Q: What does HSE06 on r2SCAN geometries give for an O atom (bonded to 1 Ga and 2 Zn; 3.27 Å from the defect) at an O vacancy holding two H (charge 0; as two H on metals; the missing O was bonded to 1 Ga and 3 Zn; nearest metals Ga at 1.9 Å, Zn at 2.0 Å, Zn at 2.0 Å, Zn at 2.3 Å and Ga at 3.4 Å) in amorphous phase of In-Ga-Zn-O with 1:3:6 cation stoichiometry (remark: such values missed their lab check; a learned potential made the glass; the sign means little, as η is near 1)?
A: The electric quadrupole coupling constant C_Q of the O-17 nucleus is 4.74 MHz.

Q: What does DFT-r2SCAN give for an O atom (bonded to 3 In and 1 Zn; 3.27 Å from the defect) at an O vacancy holding two H (charge +2; as one H on metal and a hydroxyl; the missing O was bonded to 1 In, 1 Ga and 1 Zn; nearest metals Zn at 1.9 Å, In at 2.1 Å, Ga at 2.7 Å, Zn at 3.4 Å and Zn at 3.4 Å) in amorphous InGaZnO4 of low density (5.53 g/cm³) (remark: such values missed their lab check; a learned potential made the glass)?
A: The electric quadrupole coupling constant C_Q of the O-17 nucleus is 1.35 MHz and the asymmetry ηQ of the quadrupole coupling tensor is 0.66.